Computed values

According to HSE06 (relaxed in HSE06) + transition-state theory with r2SCAN prefactors, interstitial H in amorphous In-Ga-Zn oxide (In:Ga:Zn = 2:1:1) (171-atom sample no. 8) (remark: a learned potential made the glass; the activation energy is too high, to judge by measurements) has a log10 of the defect diffusion coefficient in cm²/s for charge state +1 at 100 °C of -21.9, a log10 of the defect diffusion coefficient in cm²/s for charge state +1 at 200 °C of -17.8, a log10 of the defect diffusion coefficient in cm²/s for charge state +1 at 300 °C of -15.0 and a log10 of the defect diffusion coefficient in cm²/s for charge state +1 at 400 °C of -13.1.
According to transition-state theory on ωB97M-V//r2SCAN+rVV10 with a CCSD(T) cluster correction, the reaction O-SbBr2* + H2O → O-SbBr(OH)* + HBr (co-reactant's ligand exchange; following O-H* + SbBr3 → O-SbBr2* + HBr; the grafted Sb is bonded to one O of the surface) on α-cristobalite SiO2(101) with 4.9 single silanols per nm² (1.63 nm² cell) (remark: r2SCAN+rVV10 missed its lab check on barriers; a barrierless path may exist; a lower path may exist; the products lie above the transition state) has a log10 of the rate constant in s⁻¹ from the adsorbed state at 300 °C of 4.1 and a log10 of the rate constant in s⁻¹ from the adsorbed state at 400 °C of 5.2.
At the r2SCAN+rVV10 level, the band of the in-plane vibration of H bonded to three Ru (mixed with the up-and-down vibration of H bonded to three Ru; the highest in wavenumber of 3 such; one mode per cell) at the reacting site after the step SiH2Cl* → SiH2* + Cl* (earlier: SiH2Cl2 dissociates at its bond to Cl) on clean Ru(0001) (1.0 nm² cell) (remark: such values missed their lab check in r2SCAN+rVV10; two H had left the Si atom beforehand, which the equation doesn't show; the product may have lower forms) shows an ω_harm of 939 cm^-1 and a harmonic frequency with H replaced by D of 665 cm^-1.
At the HSE06 on r2SCAN+rVV10 geometries level, zinc blende GaN with Sr on 12.5% of the cation sites and Hf on 12.5% of the cation sites (stress-free, one quasi-random Ga36Sr6Hf6N48 cell) (remark: not checked against measurements) shows a highest occupied level relative to that of the wurtzite phase, aligned at the anions of -0.22 eV and a shift of the conduction band minimum from its wurtzite-phase value, referenced to the anions of -0.10 eV.
At the rev-vdW-DF2//r2SCAN+rVV10 level, the reaction Cr* + 3 CH3COOH(g) → Cr vacancy holding 3 H + Cr(CH3COO)3(g) at a top Cr atom (originally bonded to 5 O) on clean Cr2O3(01-12) surface (1.32 nm² cell) (remark: r2SCAN+rVV10 missed its lab check on which materials etch; the last uptake includes an O atom's return to its site) shows a net reaction energy per atom removed of -1.04 eV.
At the rev-vdW-DF2 level, the reaction SiH4* → SiH3* + H* on Si-terminated CoSi2(111) precovered with 2.7 Me-amd per nm² (1.49 nm² cell, Me-amd: N,N'-dimethylacetamidinate) (remark: the layer has a lower arrangement that the search missed; counts from the reactant's rearranged layer) shows a r(Si···H) of the scissile bond in the transition structure of 1.69 Å, a magnitude of the TS imaginary frequency with the slab atoms held fixed of 248 cm^-1, a net QTAIM charge on the adsorbate in the transition state of -0.40 e and a ZPE correction to the forward barrier of -0.05 eV.
At the LAK on r2SCAN geometries level, a Ga atom (bonded to 5 O; 2.45 Å from the defect) at interstitial H (charge +1; as a hydroxyl; nearest metals Ga at 2.4 Å, In at 2.6 Å, Ga at 2.7 Å, Ga at 2.7 Å and In at 3.2 Å) in amorphous indium gallium zinc oxide with an atomic ratio of In:Ga:Zn = 3:2:1 (remark: such values missed their lab check; a learned potential made the glass) shows a ⁷¹Ga quadrupole coupling C_Q (eQV_zz/h) of -17.4 MHz.
According to rev-vdW-DF2, H2 adsorbed on Al-terminated Al3Ta(110) precovered with 10.0 C per nm² (1.4 nm² cell) (remark: the surface itself rearranges; the layer rearranges into a lower form than its reference; may include a further rebuilding of the surface) has a H-H bond length of the adsorbed species of 0.75 Å.
According to HSE06 ΔSCF on r2SCAN+rVV10 geometries, a surface Ga atom (bonded to 3 As, and to O of the adsorbate; 0.6 Å below the adsorbate-free surface's top heavy atom) beside intact adsorbed HCOOH on clean In0.5Ga0.5As(110) surface (coverage 0.69 per nm²) (remark: its lab check passed, but had no case like this; the alloy is an ordered stand-in; its calibration, in a metal, may not carry over) has a Ga 2p3/2 core-level binding energy (CLBE, from the surface's pre-adsorption vacuum level, aligned to one measured peak) of 1121.98 eV.
At the PBEsol ΔSCF on r2SCAN geometries level, B on N's site next to Mg on B's site in h-BN (P63/mmc) (at the measured lattice, charge +3, atom: B with 3 N at 1.47 to 1.55 Å, part of the defect) (remark: such values missed their lab check, which had only other elements; less sure, as charge may have moved towards the hole) shows a B 1s core-level shift (CLS) referenced to the ideal bulk crystal of 4.30 eV.
At the r2SCAN-D4/SMD//B3LYP-D4 level, the aqueous cleavage of the Si-H bond of SiH2(GeH3)-H (a cluster model of SiGe) by acid hydrolysis with H3O⁺ (3 further explicit waters, etchant at 1 mol/L, direct path with no adduct) (remark: this method missed its lab check; the change with temperature is unreliable; probably too high, as the hydronium must stay beside the bond) shows a log10(k_Eyring/s⁻¹) per bond at 80 °C with 1 mol/L etchant of -6.2 and a log10(k_Eyring/s⁻¹) per bond at 160 °C with 1 mol/L etchant of -4.3.
At the r²SCAN level, H_i in a-InGaSnZnO (In:Ga:Sn:Zn = 2:1:1:2) (charge +1, as a hydroxyl whose O is bonded to Zn at 2.10 Å, Zn at 2.11 Å, In at 2.25 Å, with the next O 1.95 Å from H) (remark: a learned potential made the glass; this method's wavenumbers just missed their lab check) shows an O-H stretching mode frequency (harmonic) of 3532 cm^-1, a d(O–H) of 0.975 Å and a q_Bader(H) of 0.58 e.
According to optB88-vdW//rev-vdW-DF2, the reaction CH2CCHC(CH)O* → CH2CCHCO* + CH* on Al/Ru-terminated RuAl(110) (remark: the same calculation in rev-vdW-DF2 missed its lab check) has an activation energy from the adsorbed reactant of 0.56 eV.
At the PBEsol + non-self-consistent spin-orbit coupling on rescaled r2SCAN geometries level, a free-standing 2.33 nm thick (110) film of OsAl (Pm-3m) (11 atomic layers, 300 K, current along [1-10]) (remark: not checked against measurements) shows a ballistic conductance per unit width of 25.4 G₀/nm, a conductance per unit cross-section in the ballistic limit of 0.845 ×10¹⁵ S/m², a ballistic conductance per area normalized to the bulk value of 0.676 and a bulk-normalized conductivity (CRTA, same τ as bulk) of 0.519.
According to LAK on r2SCAN+rVV10 geometries, HfS2 (P-3m1) with Cl on 2.08% of the S sites (6.2×10²⁰ cm⁻³) (bulk layered crystal, periodic array of neutral dopants, at the undoped r2SCAN+rVV10 lattice, no spin-orbit coupling) (remark: not checked against measurements) has a shift of the lowest split CBM level upon doping of -0.061 eV, an unfolded spectral weight of the lowest component of the split conduction band minimum of 27 %, a shift with doping of the next-to-lowest level of the split conduction band minimum (CBM) of -0.012 eV, a spectral weight of the second-lowest level formed by splitting of the conduction band edge Ec of 62 %, a shift of the third-lowest component of the split CBM relative to the undoped CBM of 0.134 eV and a spectral weight of the third-lowest CBM-derived level of 10 %.
At the r2SCAN on r2SCAN+rVV10 geometries level, a C atom (bonded to 3 H and C; one of 4 alike) of intact adsorbed Hf(NEtMe)4 on distorted, bare (100) slab of cubic TaN (coverage 0.65 per nm²) (remark: the thin slab distorts; the surface is metastable, as it has a lower form) shows a ground-state q_Bader(C) of 0.03 e and a peak-to-peak variation of the initial-state carbon 1s shift among like atoms of 0.38 eV.
At the r2SCAN+rVV10 level, a C atom (bonded to H, N and C, and to C of the surface; one of 2 alike) of intact adsorbed pyridine on bare 4H-SiC(11-20) (coverage 0.93 per nm²) shows an interatomic distance between bonded C and H atoms of 1.10 Å, an interatomic distance between bonded C and N atoms of 1.48 Å, an interatomic distance between bonded C atoms of 1.50 Å, a distance from C to the surface C atom it is bonded to of 1.61 Å and a z coordinate relative to the highest non-hydrogen atom of the slab without adsorbate of 1.2 Å.
At the r2SCAN-D4//ωB97X-D3(BJ) level, the gas-phase dissociative ionization e⁻ + VCl3(OtBu) → VCl2(OtBu) + Cl⁺ + 2 e⁻ (remark: not checked against measurements) shows a thermodynamic threshold (T = 0 K) of 16.57 eV.
At the harmonic transition-state theory on r2SCAN+rVV10//rev-vdW-DF2 level, the reaction Co(acac)2* → Co(acac)* + acac* on Co/Si-terminated CoSi(100) precovered with 20.5 Co per nm² (1.56 nm² cell, acac: acetylacetonate) (remark: the same calculation in rev-vdW-DF2 missed its lab check on clean surfaces' barriers; the energy of spin polarization is rev-vdW-DF2's; only an estimate, as no saddle converged; the slab's lower magnetic state isn't used; may be too fast, as any rise to the separated fragments isn't counted; may be off by tenths of an eV, from the treatment of spin; may be bound too weakly, as this method favours another spin) shows a log10 of the forward rate coefficient in s⁻¹ at 200 °C of 3.2, a log10 of the forward rate coefficient in s⁻¹ at 300 °C of 4.8 and a log10 of the forward rate coefficient in s⁻¹ at 400 °C of 6.0.
At the r2SCAN+rVV10 level, Ba on Ga's site in GaAlSb2 (P-4m2) (an ordered alloy) shows an unpaired electron count at charge 0 of 1, an unpaired electron count at charge -1 of 0.0 and a Ba local moment for q = 0 (PAW sphere) of 0.02 μ_B.
According to detailed balance with unit sticking on r2SCAN+rVV10//rev-vdW-DF2, SiCl3CH2CHCH2(ads) on the mixed Ni–Si termination of NiSi(010) (unit cell edges b < a < c) (remark: the same calculation in rev-vdW-DF2 missed its lab check on binding energies) has a log10 k_des (s⁻¹) at 200 °C of -6.5, a log10 k_des (s⁻¹) at 300 °C of -2.0 and a log10 k_des (s⁻¹) at 400 °C of 1.1.
According to r2SCAN on r2SCAN+rVV10 geometries, a Si atom (bonded to 2 H and 2 Cl) of intact adsorbed SiH2Cl2 on (0001)-oriented AlN with three-quarters of a monolayer of fluorine atoms, referenced to the topmost aluminum layer (coverage 1.00 per nm²) (remark: the slab has an unscreened polarization field; at best metastable, as a reacted form is lower; a bond of the surface opens) has a ground-state q_Bader(Si) of 2.70 e, a Bader charge on Si in the core-hole state, including the charge of the hole of 1.93 e and a number of electrons gained by the adsorbate on core-hole formation from Bader analysis, which overestimates the charge transfer of 0.18.
At the r2SCAN ΔSCF on HSE06 geometries level, a C atom (bonded to 1 H at 1.09 Å and 3 C at 1.63 to 1.65 Å; bonded to the added H; 0.9 Å into the 4H-SiC from the interface at the Si face (0001) of 4H-SiC) at a regular C-C bond with added 2 H (charge +2; 0.1 Å into the 4H-SiC from the interface at the Si face (0001) of 4H-SiC) in a stack of atomistic model 4 of SiO2 on the basal planes of 4H-SiC (remark: atoms' shifts narrowly missed their lab check; one small model of the interface; a bond of the stack has broken; the named bond stays whole, and another breaks) shows a C 1s binding energy shift with respect to the same atom without the defect of 0.94 eV.
At the r²SCAN level, an O atom (bonded to 1 In and 2 Ga; 3.43 Å from the defect) at an O vacancy with two H 4.2 and 7.2 Å away (charge +2; as one H on metal and a hydroxyl; the missing O was bonded to 3 Ga; the metals nearest to the vacant site are Ga at 1.9 Å, Ga at 2.2 Å, Ga at 2.3 Å, Ga at 3.0 Å and Ga at 3.0 Å) in amorphous InGaO_x (In/Ga = 1/5) (remark: such values missed their lab check; a learned potential made the glass) shows a ¹⁷O QCC (C_Q) of 5.55 MHz and an EFG tensor asymmetry of 0.29.
According to ωB97X-D3(BJ), the ligand-exchange pathway from SiHCl3 + Ga(CH3)3 to SiCl3CH3 + GaH(CH3)2 in the gas phase has a Si-C distance (new bond, first product) of 1.84 Å, a Mayer bond order (MBO) of the newly formed Si–C bond in the first product of 1.18, a Hirshfeld charge of Si in the first product of 0.36 e, a length of the newly formed Ga–H bond in the second product of 1.58 Å, a Mayer bond order of the new Ga-H bond in the second product of 0.94 and a Hirshfeld charge of the gallium atom in the second product of 0.47 e.
At the PBEsol ΔSCF on r2SCAN+rVV10 geometries level, a Cl atom (in Cl2Si; bonded to Si; accepting an H bond from O; Cl-Si 2.19 Å) of the adsorbed product of the step O-H* + O-SiCl3* → (O)2SiCl2* + HCl (earlier: SiCl4 binds at O-H and loses Cl as HCl) on hydroxylated α-Al2O3(0001) surface with 15.3 bridging OH groups per nm² (coverage 0.73 per nm²) (remark: its lab check passed, but had no case like this; the product may have lower forms) shows a Cl 2p3/2 core-level binding energy (CLBE, from the surface's pre-adsorption vacuum level, aligned to one measured peak) of 203.42 eV.
According to r²SCAN, C at a vacancy trap on the Ta sublattice of tetragonal Ta4N5 (I4/m) (C next to 1 N, host N displaced off the lattice sites, including the vacancy's formation, C taken from CH4 with release of H2, removed Ta referred to the pure element) (remark: not checked against measurements; a site further from the vacancy may bind it more) has a heat of solution without zero-point correction of 6.31 eV and a dissolution energy including zero-point vibrational energy of 5.79 eV.
At the HISS level, the gallium-gold pair (Ga_Si–Au_Si) in diamond cubic Si (Fd-3m) (net spin 1 μB at charge -1 and 0 μB at charge -2) shows a ΔQ in the one-dimensional configuration coordinate diagram (-1/-2) of 2.31 amu^½ Å and a ΔR_max between charge states -1 and -2 of 0.11 Å.
At the r2SCAN+rVV10 level, a free-standing (100) film of 6 cation layers cut from antipolar orthorhombic (Pbca) Hf0.5Zr0.5O2 (indexed on a 10.0 × 5.2 × 5.1 Å cell, Hf and Zr in alternate planes, with 2 HF taken up on each face per 27 Å² cell) (remark: the same calculation in HSE06 missed its lab check; sensitive to the arrangement of H; the k-mesh can miss a band edge) shows a mean bulk-based ionization potential (IP) of the top and bottom surfaces of 8.05 eV.
At the rev-vdW-DF2 level, the decomposition of SiH3Cl* to SiH3* + Cl* over silicon-terminated NbSi2(10-12) with preadsorbed bromine (6.5 atoms/nm²) (1.53 nm² cell) (remark: this method missed its lab check on clean surfaces' barriers; the surface itself rearranges; only an estimate, as no saddle converged) shows an activation energy from the adsorbed reactant of 0.94 eV, an activation barrier for the back reaction starting from separately adsorbed products of 0.88 eV and a saddle-point energy with respect to the gaseous reactant of 0.66 eV.
According to GGA-PBEsol, hexagonal ZrB2 (P6/mmm) (AlB2-type structure, in tension along [2-1-10], other stresses relaxed) (remark: past the first instability in r2SCAN) has a true stress σ at a tensile strain of 27.5% of 63.0 GPa, a true stress σ at a tensile strain of 30% of 62.6 GPa and a true stress σ at a tensile strain of 32.5% of 61.6 GPa.
According to binary-encounter-Bethe (BEB) theory on G0W0 levels//ωB97X-D3(BJ), gaseous Fe(CO)3(thf) (name: tricarbonyl(tetrahydrofuran)iron) (remark: not checked against measurements) has an electron collisional ionisation rate coefficient in a Maxwellian plasma with kT_e = 2 eV of 1.1e-15 m³/s, an electron collisional ionisation rate coefficient in a Maxwellian plasma with kT_e = 3 eV of 6e-15 m³/s, an electron collisional ionisation rate coefficient in a Maxwellian plasma with kT_e = 5 eV of 3.3e-14 m³/s and an electron collisional ionisation rate coefficient in a Maxwellian plasma with kT_e = 10 eV of 1.6e-13 m³/s.